First-principles data

| formula | space group | case | theory | result |
|---|---|---|---|---|
| Ti9Nb9Zn17Ga37 | Immm | (010) surface | DFT (r2SCAN) | surface energy 1.31 J/m² |
| tetragonal KTi2OTe2 | P4/mmm, No. 123 | - | r²SCAN+rVV10 | bulk modulus 49 GPa |